[DFT (PBEsol)] wurtzite-structure Al0.75Sc0.25N with 2.08% of its cation sites occupied by La, stress-free, Al35Sc12LaN48 SQS supercell, one configuration, monodomain (remark: the same calculation in r2SCAN+rVV10 missed its lab check): piezo coefficient d33 = 17.8 pm/V, piezo coefficient d31 = -6.7 pm/V, piezo coefficient d15 = -3.8 pm/V, piezoelectric strain coefficient d33,f of a laterally clamped film, along c = 10.36 pm/V
[DFT (PBEsol)] Pca2_1 Hf0.5Zr0.5O2:Si with 6.25% Si on the cation sublattice and 1.56% uncompensated O vacancies on the O sublattice, zero external stress, one Hf15Zr15Si2O63 SQS supercell, one domain, index 1 for the long axis and 3 for the polar axis, pointing along P relative to fluorite (remark: not checked against measurements; uncertain, as one strain is very soft): piezo coefficient d33 = -3.2 pm/V, piezo coefficient d31 = -4.8 pm/V, piezo coefficient d32 = -1.8 pm/V, piezo coefficient d15 = -9.8 pm/V, piezo coefficient d24 = 10.5 pm/V